DFT results

Q: What does r²SCAN give for Sc3Se2S2 (C2/m)?
A: The mass density is 3.791 g/cm^3, the mean nearest-neighbour distance is 2.609 Å, the a-axis length is 13.95 Å, the cell length b is 3.796 Å, the c-axis lattice parameter is 6.574 Å and the lattice angle β of the conventional cell is 116.1 degrees.

Task: estimate the r²SCAN result for Pd4AgGa (Cmmm, no. 65).
Answer: mass density 11.06 g/cm^3, mean nearest-neighbour distance 2.675 Å, a-axis length 4.154 Å, cell length b 10.58 Å, c-axis lattice parameter 4.122 Å and average distance from the Pd site to its 14 nearest neighbors 2.901 Å

Q: What does GGA-PBEsol give for Ni4AuSn (C2/m, no. 12)?
A: The mass density is 11.80 g/cm^3, the mean nearest-neighbour distance is 2.567 Å, the a-axis length is 8.289 Å, the cell length b is 3.587 Å, the c-axis lattice parameter is 5.495 Å and the lattice angle β of the conventional cell is 108.6 degrees.

Q: What does r²SCAN give for SrAg2Sn3 (P6/mmm, no. 191)?
A: The mass density is 6.930 g/cm^3, the mean nearest-neighbour distance is 3.048 Å, the a-axis length is 6.304 Å, the c-axis lattice parameter is 4.591 Å and the average distance from the Sn site to its 8 nearest neighbors is 3.041 Å.

Task: estimate the r2SCAN+D3(BJ) result for NbPt2S4Te2 (C2/m).
Answer: mass density 7.173 g/cm^3, mean nearest-neighbour distance 2.473 Å, a-axis length 18.59 Å, cell length b 3.579 Å, c-axis lattice parameter 6.071 Å and lattice angle β of the conventional cell 96.75 degrees

Task: estimate the r²SCAN result for LuCuO2 (R-3m, no. 166).
Answer: mass density 7.762 g/cm^3, mean nearest-neighbour distance 1.919 Å, a-axis length 3.427 Å, c-axis lattice parameter 17.07 Å and average distance from the Lu site to its 6 nearest neighbors 2.231 Å

Q: What does r²SCAN give for Tl2BiO5 (C2/c)?
A: The mass density is 9.487 g/cm^3, the mean nearest-neighbour distance is 2.191 Å, the a-axis length is 11.54 Å, the cell length b is 5.796 Å, the c-axis lattice parameter is 7.805 Å and the lattice angle β of the conventional cell is 110.6 degrees.

Task: estimate the r²SCAN result for TiMoCN (R3m, no. 160).
Answer: mass density 7.026 g/cm^3, mean nearest-neighbour distance 2.124 Å, a-axis length 3.035 Å, c-axis lattice parameter 15.10 Å and average distance from the Ti site to its 6 nearest neighbors 2.130 Å

Task: estimate the r2SCAN+rVV10 result for TiSnNbS6 (P-31c, no. 163).
Answer: mass density 3.943 g/cm^3, mean nearest-neighbour distance 2.469 Å, a-axis length 6.189 Å, c-axis lattice parameter 11.47 Å and average distance from the Nb site to its 6 nearest neighbors 2.474 Å

Task: estimate the GGA-PBEsol result for Hf3Cr2In3 (Immm, no. 71) ((110)-layered antiferromagnetic order).
Answer: mass density 10.95 g/cm^3 and mean nearest-neighbour distance 2.808 Å

Q: What does r²SCAN give for Fe5Pb (Cmmm, no. 65)?
A: The mass density is 9.657 g/cm^3, the mean nearest-neighbour distance is 2.526 Å, the a-axis length is 4.178 Å, the cell length b is 12.13 Å, the c-axis lattice parameter is 3.300 Å and the average distance from the Pb site to its 14 nearest neighbors is 2.849 Å.

Q: What does r²SCAN give for A15 Mo3Si (Pm-3n) (-3% biaxial strain in the (001) plane)?
A: The mass density is 9.354 g/cm^3, the mean nearest-neighbour distance is 2.470 Å, the min. Si–1NN distance is 2.651 Å, the first-shell Si bond distance (max.) is 2.761 Å and the strain perpendicular to the (001) plane is 1.952 %.
When unstrained Mo3Si (A15, Pm-3n) is measured, the density is 8.97 g/cm³ (from lattice constants, X-ray).

Q: What does r²SCAN give for Li2NbO3 (Immm, no. 71)?
A: The mass density is 4.695 g/cm^3, the mean nearest-neighbour distance is 2.017 Å, the a-axis length is 2.886 Å, the cell length b is 4.009 Å, the c-axis lattice parameter is 9.463 Å and the average distance from the Nb site to its 6 nearest neighbors is 2.065 Å.

Task: estimate the r2SCAN+D3(BJ) result for bismuth monoiodide (Pm-3m, no. 221).
Answer: mass density 8.659 g/cm^3, mean nearest-neighbour distance 3.472 Å, a-axis length 4.009 Å and shortest distance between bismuth and a neighbouring atom 3.472 Å

Task: estimate the r²SCAN result for Nb2Ru5Ir (Pmmm).
Answer: mass density 12.57 g/cm^3, mean nearest-neighbour distance 2.738 Å, a-axis length 3.873 Å, cell length b 3.881 Å, c-axis lattice parameter 7.767 Å and average distance from the Ir site to its 12 nearest neighbors 2.746 Å

Q: What does r²SCAN give for Sc2AsSb (Imma, no. 74)?
A: The mass density is 5.164 g/cm^3, the mean nearest-neighbour distance is 2.806 Å, the a-axis length is 8.029 Å, the cell length b is 11.38 Å and the c-axis lattice parameter is 8.069 Å.

Task: estimate the rVV10 result for NbTiMoTe6 (P3m1, no. 156).
Answer: mass density 6.729 g/cm^3, mean nearest-neighbour distance 2.806 Å, a-axis length 3.718 Å, c-axis lattice parameter 20.66 Å and average distance from the Te site to its 3 nearest neighbors 2.808 Å

Q: What does GGA-PBEsol give for BeCd3SeTe3 (Amm2, no. 38)?
A: The mass density is 5.700 g/cm^3, the mean nearest-neighbour distance is 2.545 Å, the a-axis length is 4.340 Å, the cell length b is 8.731 Å, the c-axis lattice parameter is 12.42 Å and the average distance from the Cd site to its 4 nearest neighbors is 2.740 Å.

Task: estimate the r²SCAN result for trizinc diantimonide (P-3m1, no. 164).
Answer: mass density 6.595 g/cm^3, mean nearest-neighbour distance 2.763 Å, a-axis length 4.214 Å, c-axis lattice parameter 7.197 Å and shortest distance between zinc and a neighbouring atom 2.725 Å
When Zn3Sb2 (orthorhombic) is measured, the density is 6.33 g/cm³.

Q: What does r²SCAN give for SbGaN2 (P-3m1)?
A: The mass density is 6.647 g/cm^3, the mean nearest-neighbour distance is 2.211 Å, the a-axis length is 3.129 Å, the c-axis lattice parameter is 19.41 Å and the average distance from the Sb site to its 6 nearest neighbors is 2.503 Å.

Q: What does GGA-PBEsol give for Li2InGaSe2Te2 (C2, no. 5)?
A: The mass density is 4.608 g/cm^3, the mean nearest-neighbour distance is 2.535 Å, the a-axis length is 8.699 Å, the cell length b is 11.66 Å, the c-axis lattice parameter is 6.025 Å and the lattice angle β of the conventional cell is 133.8 degrees.

Q: What does GGA-PBEsol give for Rb3NaAu2Sb2 (Pm)?
A: The mass density is 5.643 g/cm^3, the mean nearest-neighbour distance is 3.082 Å, the a-axis length is 6.334 Å, the cell length b is 6.461 Å, the c-axis lattice parameter is 6.899 Å and the lattice angle β of the conventional cell is 107.1 degrees.

Q: What does r²SCAN give for ScTiGeN (P-3m1, no. 164)?
A: The mass density is 5.317 g/cm^3, the mean nearest-neighbour distance is 2.300 Å, the a-axis length is 3.139 Å, the c-axis lattice parameter is 13.14 Å and the average distance from the Ge site to its 12 nearest neighbors is 2.964 Å.

Q: What does r²SCAN give for cobalt(II) sulfide (P6_3/mmc, no. 194)?
A: The mass density is 5.169 g/cm^3, the mean nearest-neighbour distance is 2.111 Å, the a-axis length is 3.530 Å, the c-axis lattice parameter is 16.25 Å and the average distance from the Co site to its first coordination shell is 2.127 Å.
Experiment gives CoS (amorphous) a density of 5.45 g/cm³.

Task: estimate the r²SCAN result for Mg2Nb2O7 (C2/m, no. 12).
Answer: mass density 3.890 g/cm^3, mean nearest-neighbour distance 1.887 Å, a-axis length 6.594 Å, cell length b 8.705 Å, c-axis lattice parameter 5.269 Å and lattice angle β of the conventional cell 102.1 degrees

Task: estimate the r²SCAN result for BaLaS2Cl (P4/nmm).
Answer: mass density 4.239 g/cm^3, mean nearest-neighbour distance 2.855 Å, a-axis length 4.412 Å, c-axis lattice parameter 15.13 Å and average distance from the Cl site to its 4 nearest neighbors 3.024 Å

Q: What does r2SCAN+rVV10 give for HfSiC2 (Pmm2, no. 25)?
A: The mass density is 7.749 g/cm^3, the mean nearest-neighbour distance is 1.832 Å, the a-axis length is 2.647 Å, the cell length b is 3.066 Å, the c-axis lattice parameter is 6.090 Å and the average distance from the Hf site to its 4 nearest neighbors is 2.455 Å.

Task: estimate the r²SCAN result for LuTi2Ir2 (I4/mmm).
Answer: mass density 11.54 g/cm^3, mean nearest-neighbour distance 2.668 Å, a-axis length 4.196 Å, c-axis lattice parameter 10.70 Å and average distance from the Lu site to its 16 nearest neighbors 3.313 Å

Task: estimate the r²SCAN result for Ti5Mo3 (P4/mmm, no. 123).
Answer: mass density 6.726 g/cm^3, mean nearest-neighbour distance 2.684 Å, a-axis length 3.228 Å, c-axis lattice parameter 12.49 Å and average distance from the Ti site to its 10 nearest neighbors 2.852 Å

Q: What does r²SCAN give for CuZn4O5 (Immm, no. 71)?
A: The mass density is 6.934 g/cm^3, the mean nearest-neighbour distance is 2.125 Å, the a-axis length is 3.012 Å, the cell length b is 4.280 Å, the c-axis lattice parameter is 15.05 Å and the average distance from the Cu site to its 6 nearest neighbors is 2.129 Å.

Task: estimate the r²SCAN result for Mn2IrO4 (P2/m, no. 10).
Answer: mass density 7.800 g/cm^3 and mean nearest-neighbour distance 2.054 Å

Q: What does r²SCAN give for MgTaPd2 (Cmmm)?
A: The mass density is 10.89 g/cm^3, the mean nearest-neighbour distance is 2.747 Å, the a-axis length is 7.423 Å, the cell length b is 11.88 Å and the average distance from the Ta site to its 14 nearest neighbors is 2.968 Å.